Computed values

r²SCAN+SOC run on Hg(OH)F in P212121, electrons finished: S at carrier concentration 1e+18 cm⁻³ and T = 300 K = -430 μV/K, S at carrier concentration 1e+19 cm⁻³ and T = 300 K = -237 μV/K, S at carrier concentration 1e+20 cm⁻³ and T = 300 K = -81 μV/K
r²SCAN+SOC run on Nb2O4Sr in Pbcm, no. 57, hole-type charge carriers finished: S at carrier concentration 1e+18 cm⁻³ and T = 300 K = 440 μV/K, S at carrier concentration 1e+19 cm⁻³ and T = 300 K = 247 μV/K, S at carrier concentration 1e+20 cm⁻³ and T = 300 K = 92 μV/K, S at carrier concentration 1e+21 cm⁻³ and T = 300 K = 25 μV/K
r²SCAN+SOC run on S2Sb in C2/m, no. 12, hole-type charge carriers (remark: The undoped crystal's own electrons and holes change the coefficient by 10 μV/K or more up to 10¹⁹ per cm³ at 900 K, and the second set's often at heavier doping and lower temperature too. Those values hang on the gap, and on giving electrons and holes the same relaxation time. r2SCAN usually makes a gap too narrow. HSE06 gives these bands a gap of 1.34 eV) finished: S at carrier concentration 1e+18 cm⁻³ and T = 300 K = 582 μV/K, S at carrier concentration 1e+19 cm⁻³ and T = 300 K = 389 μV/K, S at carrier concentration 1e+20 cm⁻³ and T = 300 K = 225 μV/K, S at carrier concentration 1e+21 cm⁻³ and T = 300 K = 99 μV/K
HSE06+SOC run on NH4AgMoS4 in I-4, electrons finished: S at carrier concentration 1e+18 cm⁻³ and T = 300 K = -586 μV/K, S at carrier concentration 1e+19 cm⁻³ and T = 300 K = -389 μV/K, S at carrier concentration 1e+20 cm⁻³ and T = 300 K = -201 μV/K, S at carrier concentration 1e+21 cm⁻³ and T = 300 K = -82 μV/K
HSE06+SOC run on Nb3S6Y in P6_3/mcm, no. 193, hole-type charge carriers finished: S at carrier concentration 1e+18 cm⁻³ and T = 300 K = 413 μV/K, S at carrier concentration 1e+19 cm⁻³ and T = 300 K = 222 μV/K, S at carrier concentration 1e+20 cm⁻³ and T = 300 K = 83 μV/K, S at carrier concentration 1e+21 cm⁻³ and T = 300 K = 39 μV/K
r²SCAN+SOC run on BiO3Sr in C2/m, no. 12, n-type conduction (remark: The undoped crystal's own electrons and holes change the coefficient by 10 μV/K or more up to 10¹⁸ per cm³ at 600 K and up to 10¹⁹ at 900 K, and the second set's often at heavier doping and lower temperature too. Those values hang on the gap, and on giving electrons and holes the same relaxation time. r2SCAN usually makes a gap too narrow. HSE06 gives these bands a gap of 0.97 eV) finished: S at carrier concentration 1e+18 cm⁻³ and T = 300 K = -376 μV/K, S at carrier concentration 1e+19 cm⁻³ and T = 300 K = -191 μV/K, S at carrier concentration 1e+20 cm⁻³ and T = 300 K = -77 μV/K, S at carrier concentration 1e+21 cm⁻³ and T = 300 K = -32 μV/K
r²SCAN+SOC run on Cs2HfI6 in Fm-3m, electrons finished: S at carrier concentration 1e+18 cm⁻³ and T = 300 K = -677 μV/K, S at carrier concentration 1e+19 cm⁻³ and T = 300 K = -479 μV/K, S at carrier concentration 1e+20 cm⁻³ and T = 300 K = -283 μV/K, S at carrier concentration 1e+21 cm⁻³ and T = 300 K = -95 μV/K
r²SCAN+SOC run on Bi3SbTe6 in P21/m, electrons (remark: The undoped crystal's own electrons and holes change the coefficient by 10 μV/K or more up to 10¹⁹ per cm³ at 600 K and up to 10²⁰ at 900 K, and the second set's often at heavier doping and lower temperature too. Those values hang on the gap, and on giving electrons and holes the same relaxation time. r2SCAN usually makes a gap too narrow. HSE06 gives these bands a gap of 0.48 eV) finished: S at carrier concentration 1e+18 cm⁻³ and T = 300 K = -507 μV/K, S at carrier concentration 1e+19 cm⁻³ and T = 300 K = -312 μV/K, S at carrier concentration 1e+20 cm⁻³ and T = 300 K = -127 μV/K, S at carrier concentration 1e+21 cm⁻³ and T = 300 K = -26 μV/K
r²SCAN+U+SOC run on Co3O6Y in C2/m, no. 12, hole-type charge carriers finished: S at carrier concentration 1e+18 cm⁻³ and T = 300 K = 757 μV/K, S at carrier concentration 1e+19 cm⁻³ and T = 300 K = 558 μV/K, S at carrier concentration 1e+20 cm⁻³ and T = 300 K = 360 μV/K, S at carrier concentration 1e+21 cm⁻³ and T = 300 K = 164 μV/K
r²SCAN+SOC run on InPS4 in I-4, electrons finished: S at carrier concentration 1e+18 cm⁻³ and T = 300 K = -492 μV/K, S at carrier concentration 1e+19 cm⁻³ and T = 300 K = -309 μV/K, S at carrier concentration 1e+20 cm⁻³ and T = 300 K = -171 μV/K, S at carrier concentration 1e+21 cm⁻³ and T = 300 K = -65 μV/K
r²SCAN+SOC run on CsCl-type RbBr in Pm-3m, holes finished: S at carrier concentration 1e+18 cm⁻³ and T = 300 K = 745 μV/K, S at carrier concentration 1e+19 cm⁻³ and T = 300 K = 547 μV/K, S at carrier concentration 1e+20 cm⁻³ and T = 300 K = 352 μV/K, S at carrier concentration 1e+21 cm⁻³ and T = 300 K = 177 μV/K
r²SCAN+SOC run on vacancy-ordered double perovskite Cs2TeCl6 in Fm-3m, holes finished: S at carrier concentration 1e+18 cm⁻³ and T = 300 K = 723 μV/K, S at carrier concentration 1e+19 cm⁻³ and T = 300 K = 524 μV/K, S at carrier concentration 1e+20 cm⁻³ and T = 300 K = 325 μV/K, S at carrier concentration 1e+21 cm⁻³ and T = 300 K = 121 μV/K
r²SCAN+SOC run on Bi2O7Sr2 in Imma, no. 74, n-type conduction (remark: The undoped crystal's own electrons and holes change the coefficient by 10 μV/K or more up to 10¹⁸ per cm³ at 900 K, and the second set's often at heavier doping and lower temperature too. Those values hang on the gap, and on giving electrons and holes the same relaxation time. r2SCAN usually makes a gap too narrow. HSE06 gives these bands a gap of 1.71 eV) finished: S at carrier concentration 1e+18 cm⁻³ and T = 300 K = -343 μV/K, S at carrier concentration 1e+19 cm⁻³ and T = 300 K = -160 μV/K, S at carrier concentration 1e+20 cm⁻³ and T = 300 K = -46 μV/K
HSE06+SOC run on ScPSe2S2 in P-1, electrons finished: S at carrier concentration 1e+18 cm⁻³ and T = 300 K = -541 μV/K, S at carrier concentration 1e+19 cm⁻³ and T = 300 K = -344 μV/K, S at carrier concentration 1e+20 cm⁻³ and T = 300 K = -155 μV/K, S at carrier concentration 1e+21 cm⁻³ and T = 300 K = -28 μV/K
r²SCAN+SOC run on HgCdTe2 in Pmn21, holes (remark: The undoped crystal's own electrons and holes change the coefficient by 10 μV/K or more up to 10¹⁸ per cm³ at 300 K, up to 10¹⁹ at 600 K and up to 10²⁰ at 900 K, and the second set's often at heavier doping and lower temperature too. Those values, of which some even have their sign reversed, hang on the gap, and on giving electrons and holes the same relaxation time. r2SCAN usually makes a gap too narrow. HSE06 gives these bands a gap of 0.45 eV) finished: S at carrier concentration 1e+18 cm⁻³ and T = 300 K = 278 μV/K, S at carrier concentration 1e+19 cm⁻³ and T = 300 K = 227 μV/K, S at carrier concentration 1e+20 cm⁻³ and T = 300 K = 102 μV/K, S at carrier concentration 1e+21 cm⁻³ and T = 300 K = 26 μV/K
r²SCAN+SOC run on GeB3 in Imma, holes finished: S at carrier concentration 1e+18 cm⁻³ and T = 300 K = 626 μV/K, S at carrier concentration 1e+19 cm⁻³ and T = 300 K = 429 μV/K, S at carrier concentration 1e+20 cm⁻³ and T = 300 K = 246 μV/K, S at carrier concentration 1e+21 cm⁻³ and T = 300 K = 109 μV/K
r²SCAN+SOC run on Ca4Fe3H22Mg4 in P-43m, no. 215, n-type conduction finished: S at carrier concentration 1e+18 cm⁻³ and T = 300 K = -485 μV/K, S at carrier concentration 1e+19 cm⁻³ and T = 300 K = -290 μV/K, S at carrier concentration 1e+20 cm⁻³ and T = 300 K = -119 μV/K, S at carrier concentration 1e+21 cm⁻³ and T = 300 K = -57 μV/K
HSE06+SOC run on Ga6O14Sr5 in P2_1/c, no. 14, n-type conduction finished: S at carrier concentration 1e+18 cm⁻³ and T = 300 K = -365 μV/K, S at carrier concentration 1e+19 cm⁻³ and T = 300 K = -179 μV/K, S at carrier concentration 1e+20 cm⁻³ and T = 300 K = -52 μV/K
HSE06+SOC run on Sr2P2O7 in Pnma, holes finished: S at carrier concentration 1e+18 cm⁻³ and T = 300 K = 660 μV/K, S at carrier concentration 1e+19 cm⁻³ and T = 300 K = 461 μV/K, S at carrier concentration 1e+20 cm⁻³ and T = 300 K = 263 μV/K, S at carrier concentration 1e+21 cm⁻³ and T = 300 K = 76 μV/K
HSE06+SOC run on Cd5O6Zn in C2/m, no. 12, hole-type charge carriers finished: S at carrier concentration 1e+18 cm⁻³ and T = 300 K = 736 μV/K, S at carrier concentration 1e+19 cm⁻³ and T = 300 K = 538 μV/K, S at carrier concentration 1e+20 cm⁻³ and T = 300 K = 344 μV/K, S at carrier concentration 1e+21 cm⁻³ and T = 300 K = 166 μV/K
HSE06+SOC run on BaMgGe in P4/nmm, holes finished: S at carrier concentration 1e+18 cm⁻³ and T = 300 K = 14 μV/K, S at carrier concentration 1e+19 cm⁻³ and T = 300 K = 14 μV/K, S at carrier concentration 1e+20 cm⁻³ and T = 300 K = 16 μV/K, S at carrier concentration 1e+21 cm⁻³ and T = 300 K = 21 μV/K
r²SCAN+SOC run on AsBiCd2O6 in Cmc2_1, no. 36, hole-type charge carriers (remark: The holes are so heavy that they may hop rather than move in bands, which the calculation assumes) finished: S at carrier concentration 1e+18 cm⁻³ and T = 300 K = 772 μV/K, S at carrier concentration 1e+19 cm⁻³ and T = 300 K = 574 μV/K, S at carrier concentration 1e+20 cm⁻³ and T = 300 K = 377 μV/K, S at carrier concentration 1e+21 cm⁻³ and T = 300 K = 191 μV/K
r²SCAN+SOC run on Se4SnSr3 in P4/mmm, no. 123, hole-type charge carriers (remark: The undoped crystal's own electrons and holes change the coefficient by 10 μV/K or more up to 10¹⁸ per cm³ at 900 K, and the second set's often at heavier doping and lower temperature too. Those values hang on the gap, and on giving electrons and holes the same relaxation time. r2SCAN usually makes a gap too narrow. HSE06 gives these bands a gap of 0.96 eV) finished: S at carrier concentration 1e+18 cm⁻³ and T = 300 K = 410 μV/K, S at carrier concentration 1e+19 cm⁻³ and T = 300 K = 214 μV/K, S at carrier concentration 1e+20 cm⁻³ and T = 300 K = 49 μV/K
HSE06+SOC run on Ba2O6TeZn in Fm-3m, no. 225, n-type conduction finished: S at carrier concentration 1e+18 cm⁻³ and T = 300 K = -317 μV/K, S at carrier concentration 1e+19 cm⁻³ and T = 300 K = -138 μV/K, S at carrier concentration 1e+20 cm⁻³ and T = 300 K = -36 μV/K